BaPt3In2 (P6/mmm)
functional: r²SCAN
resistivity times mean free path along worst axis: 36.5 ×10⁻¹⁶ Ω m²

Cu3Zn2 (C2/m)
functional: r²SCAN
resistivity times mean free path along worst axis: 8.50 ×10⁻¹⁶ Ω m²

Ti5VGa3 (P63/mcm)
functional: r²SCAN
resistivity times mean free path along worst axis: 55.7 ×10⁻¹⁶ Ω m²
spin polarisation of current: -26 %

Pd3Ag2Au6 (C2/m)
functional: r²SCAN
resistivity times mean free path along worst axis: 17.8 ×10⁻¹⁶ Ω m²

Pd8Bi2Sb (C2/m)
functional: r²SCAN
resistivity times mean free path along worst axis: 20.7 ×10⁻¹⁶ Ω m²

Sr3CuZn3 (C2/m)
functional: r²SCAN
resistivity times mean free path along worst axis: 40.1 ×10⁻¹⁶ Ω m²

Ga2Al5 (R-3m)
functional: r²SCAN
resistivity times mean free path along worst axis: 5.40 ×10⁻¹⁶ Ω m²

LaPdSi2 (Cmcm)
functional: r²SCAN
resistivity times mean free path along worst axis: 26.1 ×10⁻¹⁶ Ω m²

BaCrN3 (P21/m)
functional: r²SCAN
resistivity times mean free path along worst axis: 184 ×10⁻¹⁶ Ω m²
spin polarisation of current: 100 %

CaY2Au2 (P4/mbm)
functional: r²SCAN
resistivity times mean free path along worst axis: 20.0 ×10⁻¹⁶ Ω m²

Ag4Au8Si (Pmm2)
functional: r²SCAN
resistivity times mean free path along worst axis: 21.9 ×10⁻¹⁶ Ω m²

Pd3AuZn6 (P21/m)
functional: r²SCAN
resistivity times mean free path along worst axis: 15.8 ×10⁻¹⁶ Ω m²

Hf4Ni2S (C2/m)
functional: r²SCAN
resistivity times mean free path along worst axis: 29.7 ×10⁻¹⁶ Ω m²

VMoPd4 (Pmmm)
functional: r²SCAN
resistivity times mean free path along worst axis: 26.3 ×10⁻¹⁶ Ω m²

Mg2AgGa (P4/mmm)
functional: r²SCAN
resistivity times mean free path along worst axis: 9.96 ×10⁻¹⁶ Ω m²

Sc4MnAg3 (P4/mmm)
functional: r²SCAN
resistivity times mean free path along worst axis: 48.8 ×10⁻¹⁶ Ω m²